Simulation summary

TiNbMo3Al3 (space group Pmm2) by v2-sregTM => density of states N(E) averaged over approximately EF ± 0.2 eV 0.664 states/eV per atom
C4Cl6 (space group C2/m) by r²SCAN+D3(BJ) (remark: doubtful) => hole effective mass (harmonic mean over directions) 2.181 m₀